First-principles data

crystal	case	method	remark	ΔE_removal at the most favorable site found, with any ligands drawn from the surface [eV]
AlN(10-10), with one F on each top Al and one H on each top N, after replacing 3.2 N per nm² by 3 F each	removal of one surface atom as AlF3(g), 0.93 nm² cell	RPBE//r²SCAN+rVV10	not checked against measurements; a rebuilt layer, which a real surface needn't reach; an upper bound	1.05
rearranged form of α-cristobalite SiO2(101) with NH2, after adsorbing 4.9 HCl per nm²	removal of one surface atom as SiCl4(g), 1.63 nm² cell	RPBE//r²SCAN+rVV10	not checked against measurements; an upper bound; the surface is metastable, as it has a lower form	5.00
tetragonal SrTiO₃(001) (SrO termination), clean at the outset, carrying 14.9 adsorbed HF per nm²	removal of one surface atom as TiF4(g), 1.21 nm² supercell	HSE06//r²SCAN+rVV10	not checked against measurements; a rebuilt layer, which a real surface needn't reach; an upper bound	4.92
CoSi₂(111) (Si/Co/Si trilayer termination) + 3.6 O/nm² (adsorbed on the bare surface)	removal of one surface atom as CoO(g), 1.10 nm² supercell	rev-vdW-DF2//r²SCAN+rVV10	not checked against measurements; a rebuilt layer, which a real surface needn't reach; an upper bound	8.12